First-principles data

When ReTaTe4 (space group Amm2) is calculated with optB88-vdW, the calculated band gap is 0.00 eV. We ran GGA-PBEsol on Ir2CoMoZr2Si3 (space group Amm2) (in the Ti2MoCoIr2Si3 lattice) and found that its mean distance to the nearest neighbour is 2.413 Å and its mean distance from the Zr site to its 15 nearest neighbours is 2.887 Å.